aqueous-phase Si–O bond scission in the SiO2 cluster model Si(OH)3-OSiH3 by HF in the presence of acetic acid, 3 further explicit waters, etchant at 1 mol/L, its parts already together, associative path by r2SCAN-D4/SMD//B3LYP-D4 (remark: this method missed its lab check; the change with temperature is unreliable) -> log10 of the per-bond transition state theory rate in s⁻¹ at 80 °C with 1 M preformed etchant complex 5.5